When a Ga atom (bonded to 4 O; 3.37 Å from the defect) (the lower in coupling of 2 such) at interstitial H (charge -1; as a hydroxyl; nearest metals Ga at 2.5 Å, Ga at 2.5 Å, Zn at 2.6 Å, Zn at 3.0 Å and In at 3.3 Å) in non-crystalline InGaZnO4 is calculated with r²SCAN (remark: such values missed their lab check; a learned potential made the glass; it may ionize in a larger cell; metals trap two of the electrons, and in HSE06 such forms are almost never as stable as charge +1; includes a lasting rearrangement of the glass), the nuclear quadrupole coupling constant C_Q of ⁷¹Ga is -21.9 MHz and the η (EFG) is 0.69.